DFT results

According to HSE06, an aluminum-on-tin substitution in SnHg₃Se₄ (I4̄2m) (on 1 of 4 sublattice sites) has a theoretical largest energy gap near the Fermi level of 0.450 eV and a theoretical energy gap between occupied and unoccupied states of 0.000 eV.

According to PET-OMat-S (machine-learned potential), SbAs₃Ag₄Se₈ (R3̄m) has an elastic constant C44 of 16.45 GPa, an ω_max(Γ) of the simulation cell of 187.8 cm-1, a polycrystalline Poisson's ratio ν (Hill average) of 0.352, a longitudinal wave velocity of the polycrystalline aggregate of 3.659 km s⁻¹, an isotropic aggregate VS of 1.748 km s⁻¹ and a Debye temperature from elastic constants of 207.5 K.

At the PBEsol level, the (10-10) surface of MoBiF6 (R-3) (4.9 Å film) shows a magnetic moment per atom of 0.38 μB/atom.

According to PBEsol, Ba₈Ir₄Al₃Ga (R3m) has an E_f of -0.37 eV/atom.

At the HSEsol level, the (101) surface of AgAlSe2 (P42/m) (4.3 Å film) (remark: doubtful: it includes the strain energy of another functional's geometry) shows a γ_surf of 0.37 J/m^2.

According to PBEsol+D3, Mg₂Ge₂PAs₃ (C2) has a hole eff. mass (directional harmonic avg.) of 0.171 m_e.

At the r2SCAN level, MgHN (Ama2) shows an E_f of -0.72 eV/atom.

According to r2SCAN, Au substituting for Rh in V4Rh4Co (I4/mmm) (1 in 12) has a ΔE_sub of 1.16 eV.

At the r2SCAN level, NbRuN (P4/nmm) shows an elastic constant C33 of 444.9 GPa, an elastic constant C44 of 133.8 GPa, a polycrystalline Poisson's ratio ν (Hill average) of 0.277, a longitudinal wave velocity of the polycrystalline aggregate of 7.256 km s⁻¹, an isotropic aggregate VS of 4.027 km s⁻¹ and a Debye temperature from elastic constants of 583.6 K.

According to r2SCAN, the KSr₂RuO₅ (010) surface (Immm) (t_film = 6.1 Å) (remark: not the ground state) has a VBM depth below vacuum of 4.22 eV.

According to HSE06, a neutral molybdenum vacancy defect in La₂GeMoO₈ (I4̄) (48 atoms per supercell) has a theoretical largest energy gap near the Fermi level of 1.909 eV, a theoretical energy gap between occupied and unoccupied states of 0.557 eV, a total magnetization of the cell of 6 μ_B and a largest atomic spin magnetic moment of 0.990 μ_B.

According to HSE06, the BaPtZn (112̄0) surface (P6₃/mmc) (t_film = 4.4 Å) (remark: doubtful) has a DOS within ~0.2 eV of EF of 0.451 states/eV per atom.

At the HSE06 level, a neutral Al vacancy (site 1 of 4) in ScAl4N5 (Cm) (50-atom cell, from the pure elements) (remark: doubtful: it includes the strain energy of another functional's geometry) shows a formation enthalpy of 9.44 eV.

At the r2SCAN level, a lead-on-magnesium substitution (next to 4 Hf and 8 In) in Mg₃HfIn₄ (C2/m) (on 1 of 12 sublattice sites) shows a ΔE_sub of 0.66 eV.

According to HSE06, ScAl₃N₄ (Amm2) has a theoretical largest energy gap near the Fermi level of 4.147 eV and a theoretical energy gap between occupied and unoccupied states of 4.147 eV.

According to HSE06, Ta₅MoC₅ (P1) (remark: doubtful: it includes the strain energy of another functional's geometry) has a formation energy referenced to the C2/m phases of Mo₆C₅ and Ta₆C₅ of -12.30 meV atom⁻¹.